{"formula": "ScGaN2", "sg": "R-3m", "case": "(11-20) surface, 6.2 Å film", "xc": "PBE", "ionization potential [eV]": 4.01}
{"formula": "marcasite-type NiSb2", "case": "(010) slab, 6.4 Å film", "xc": "PBE", "work function [eV]": 4.36}
{"formula": "Al5NP4", "sg": "Imm2, #44", "xc": "PBE", "lattice constant a [Å]": 3.729, "lattice constant b [Å]": 18.86, "lattice constant c [Å]": 5.219, "density [g/cm³]": 2.468, "mean distance to the nearest neighbour [Å]": 2.198, "shortest distance between two atoms [Å]": 1.933}
{"formula": "SnGeSi4", "sg": "P-1, #2", "xc": "PBEsol", "theoretical widest gap near the Fermi level [eV]": 0.374, "theoretical gap between filled and empty levels [eV]": 0.374}
{"formula": "Zr3TiO8", "sg": "Fmm2, #42", "case": "Cl_O (3-fold site), 1 in 16", "xc": "PBE", "remark": "doubtful: it relaxed to a cell whose proportions differ from the given one's by over 8%", "net spin moment of the cell [μB]": 1, "largest spin moment on one atom [μB]": 0.750}
{"formula": "β-Ga2O3", "sg": "C2/m, #12", "case": "(100) slab, 17.9 Å film", "xc": "PBE+D4", "remark": "doubtful: it includes the strain energy of another functional's geometry", "surface energy [J/m²]": 0.83}
{"formula": "GeSiO4", "sg": "I41md", "case": "(110) surface, 8.6 Å film", "xc": "RPBE", "electron affinity [eV]": 5.78}
{"formula": "InSbSeSTe", "case": "sheet", "xc": "PET-MAD-S 1.6 (machine-learned potential)", "formation energy [eV per atom]": -0.42}